According to r²SCAN, tetragonal BaNd₂O₅Pd (P4/mbm, #127) (evaluated at temperature T = 300 K) has an upper cut-off frequency enclosing 50% of the integrated spectral thermal conductivity κ(ω) of 59 1/cm and an upper cut-off frequency enclosing 90% of the integrated spectral thermal conductivity κ(ω) of 273 1/cm. According to r²SCAN, monoclinic AlNaP₃Sr₂ (C2/m, #12) (evaluated at temperature T = 600 K) has an upper cut-off frequency enclosing 50% of the integrated spectral thermal conductivity κ(ω) of 36 1/cm and an upper cut-off frequency enclosing 90% of the integrated spectral thermal conductivity κ(ω) of 200 1/cm. At the r2SCAN+U level, triclinic Fe₁₄O₁₅ (P1̄, #2) (evaluated at temperature T = 300 K) shows an upper cut-off frequency enclosing 50% of the integrated spectral thermal conductivity κ(ω) of 67 1/cm and an upper cut-off frequency enclosing 90% of the integrated spectral thermal conductivity κ(ω) of 167 1/cm. According to r2SCAN+rVV10, orthorhombic potassium tetrathiophosphate (K₃PS₄) (Pnma, #62) (evaluated at temperature T = 300 K) has an upper cut-off frequency enclosing 50% of the integrated spectral thermal conductivity κ(ω) of 34 1/cm and an upper cut-off frequency enclosing 90% of the integrated spectral thermal conductivity κ(ω) of 102 1/cm. According to r²SCAN, Y3Au3Sb4 (I-43d) (at 300 K) has an upper cut-off frequency enclosing 50% of the integrated spectral thermal conductivity κ(ω) of 26 1/cm and an upper cut-off frequency enclosing 90% of the integrated spectral thermal conductivity κ(ω) of 65 1/cm. According to r2SCAN+rVV10, hexagonal SeTe₂ (P6₃mc, #186) (evaluated at temperature T = 300 K) has an upper cut-off frequency enclosing 50% of the integrated spectral thermal conductivity κ(ω) of 34 1/cm and an upper cut-off frequency enclosing 90% of the integrated spectral thermal conductivity κ(ω) of 103 1/cm. According to r²SCAN, Ba4Y2Cu6O13 (Pmmm) (at 300 K) has an upper cut-off frequency enclosing 50% of the integrated spectral thermal conductivity κ(ω) of 84 1/cm and an upper cut-off frequency enclosing 90% of the integrated spectral thermal conductivity κ(ω) of 309 1/cm. According to r²SCAN, monoclinic Ba₂FN₂ (C2/c, #15) (evaluated at temperature T = 300 K) has an upper cut-off frequency enclosing 50% of the integrated spectral thermal conductivity κ(ω) of 50 1/cm and an upper cut-off frequency enclosing 90% of the integrated spectral thermal conductivity κ(ω) of 120 1/cm. According to r2SCAN+rVV10, SrCa2BiN (P4/mmm) (at 600 K) has an upper cut-off frequency enclosing 50% of the integrated spectral thermal conductivity κ(ω) of 74 1/cm and an upper cut-off frequency enclosing 90% of the integrated spectral thermal conductivity κ(ω) of 269 1/cm. At the r2SCAN+rVV10 level, monoclinic vanadium oxytrifluoride (VOF₃) (Pc, #7) (evaluated at temperature T = 300 K) shows an upper cut-off frequency enclosing 50% of the integrated spectral thermal conductivity κ(ω) of 63 1/cm and an upper cut-off frequency enclosing 90% of the integrated spectral thermal conductivity κ(ω) of 380 1/cm. According to r²SCAN, trigonal As₂Be₂Ca (P3̄m1, #164) (evaluated at temperature T = 300 K) has an upper cut-off frequency enclosing 50% of the integrated spectral thermal conductivity κ(ω) of 117 1/cm and an upper cut-off frequency enclosing 90% of the integrated spectral thermal conductivity κ(ω) of 168 1/cm. At the r²SCAN level, Ru2TiGe (Fm-3m) (at 600 K) shows an upper cut-off frequency enclosing 50% of the integrated spectral thermal conductivity κ(ω) of 140 1/cm and an upper cut-off frequency enclosing 90% of the integrated spectral thermal conductivity κ(ω) of 219 1/cm. According to r2SCAN+rVV10, tetragonal BeHgTe₂ (I4̄2d, #122) (evaluated at temperature T = 300 K) has an upper cut-off frequency enclosing 50% of the integrated spectral thermal conductivity κ(ω) of 19 1/cm and an upper cut-off frequency enclosing 90% of the integrated spectral thermal conductivity κ(ω) of 88 1/cm. At the r2SCAN+U level, orthorhombic dysprosium cobaltite (DyCoO₃) (Pnma, #62) (evaluated at temperature T = 600 K) shows an upper cut-off frequency enclosing 50% of the integrated spectral thermal conductivity κ(ω) of 72 1/cm and an upper cut-off frequency enclosing 90% of the integrated spectral thermal conductivity κ(ω) of 281 1/cm. According to r²SCAN, LaSb3O9 (Cmcm) (at 300 K) has an upper cut-off frequency enclosing 50% of the integrated spectral thermal conductivity κ(ω) of 67 1/cm and an upper cut-off frequency enclosing 90% of the integrated spectral thermal conductivity κ(ω) of 194 1/cm. According to r²SCAN, trigonal C₂PtRb₂ (P3̄m1, #164) (evaluated at temperature T = 600 K) has an upper cut-off frequency enclosing 50% of the integrated spectral thermal conductivity κ(ω) of 90 1/cm and an upper cut-off frequency enclosing 90% of the integrated spectral thermal conductivity κ(ω) of 409 1/cm. According to r2SCAN+rVV10, hexagonal CaCs₆S₄ (P6₃mc, #186) (evaluated at temperature T = 300 K) has an upper cut-off frequency enclosing 50% of the integrated spectral thermal conductivity κ(ω) of 16 1/cm and an upper cut-off frequency enclosing 90% of the integrated spectral thermal conductivity κ(ω) of 46 1/cm. At the r2SCAN+U level, triclinic FeGeLa₂O₆ (P1̄, #2) (evaluated at temperature T = 300 K) shows an upper cut-off frequency enclosing 50% of the integrated spectral thermal conductivity κ(ω) of 76 1/cm and an upper cut-off frequency enclosing 90% of the integrated spectral thermal conductivity κ(ω) of 463 1/cm. According to r²SCAN, tetragonal AlBCu₂Se₄ (I4̄, #82) (evaluated at temperature T = 600 K) has an upper cut-off frequency enclosing 50% of the integrated spectral thermal conductivity κ(ω) of 37 1/cm and an upper cut-off frequency enclosing 90% of the integrated spectral thermal conductivity κ(ω) of 74 1/cm. At the r²SCAN level, rhombohedral ordered CaSe₀.₅S₀.₅ (R3̄m, #166) (evaluated at temperature T = 300 K) shows an upper cut-off frequency enclosing 50% of the integrated spectral thermal conductivity κ(ω) of 87 1/cm and an upper cut-off frequency enclosing 90% of the integrated spectral thermal conductivity κ(ω) of 172 1/cm. According to r²SCAN, orthorhombic B₂C₂Mg (Pnnm, #58) (evaluated at temperature T = 600 K) has an upper cut-off frequency enclosing 50% of the integrated spectral thermal conductivity κ(ω) of 486 1/cm and an upper cut-off frequency enclosing 90% of the integrated spectral thermal conductivity κ(ω) of 883 1/cm. At the r2SCAN+U level, tetragonal As₂CoO₄ (P4₂/m, #84) (evaluated at temperature T = 300 K) shows an upper cut-off frequency enclosing 50% of the integrated spectral thermal conductivity κ(ω) of 47 1/cm and an upper cut-off frequency enclosing 90% of the integrated spectral thermal conductivity κ(ω) of 198 1/cm. According to r²SCAN, tolovkite (IrSSb) (evaluated at temperature T = 300 K) has an upper cut-off frequency enclosing 50% of the integrated spectral thermal conductivity κ(ω) of 65 1/cm and an upper cut-off frequency enclosing 90% of the integrated spectral thermal conductivity κ(ω) of 115 1/cm. According to r²SCAN, trigonal CaIrO₆Pd (P3̄1c, #163) (evaluated at temperature T = 300 K) has an upper cut-off frequency enclosing 50% of the integrated spectral thermal conductivity κ(ω) of 80 1/cm and an upper cut-off frequency enclosing 90% of the integrated spectral thermal conductivity κ(ω) of 156 1/cm.